Simulation summary

crystal	space group	case	functional	result
Mo3S2Se4	Cm	+2.25% (001) biaxial strain	GFN1-xTB (tight binding)	computed smallest direct gap 1.455 eV
Cs2PuO2Br4	C2/m	-	SevenNet-0 (machine-learned potential)	shear modulus (Hill average) 1.91 GPa; Young's modulus (Hill average) 5.23 GPa; Poisson's ratio (Hill average) 0.372; longitudinal speed of sound in a polycrystal 1.444 km/s; transverse speed of sound in a polycrystal 0.652 km/s; elastic Debye temperature 66.65 K